Computed values

We ran rev-vdW-DF2 on the reaction Ta(N(CH3)2)5* → Ta(CH3NCH2)(N(CH3)2)4* + H* on Si-terminated TaSi2(10-12) (remark: the barrier may be too low, as DFT didn't follow the whole path) and found that its C-H distance in the transition state (breaking bond) is 1.61 Å, its magnitude of the transition state's imaginary frequency (rigid slab) is 242 cm-1, its net Bader charge on the adsorbate in the transition state is 0.09 e and its zero-point correction to the forward barrier is -0.13 eV. We ran harmonic transition-state theory on rev-vdW-DF2 on the dissociation of adsorbed MoNI3 into adsorbed MoI3 and N on Mo/N-terminated β-Mo2N(001) (remark: this method missed its lab check on barriers; the program warned about an electronic state; the barrier may be far too high, as the path may not begin at the reactant's lowest pose; only an estimate, as no saddle converged) and found that its log10 of the forward rate constant in s⁻¹ (200 °C) is 1.4, its log10 of the forward rate constant in s⁻¹ (300 °C) is 3.4 and its log10 of the forward rate constant in s⁻¹ (400 °C) is 4.8.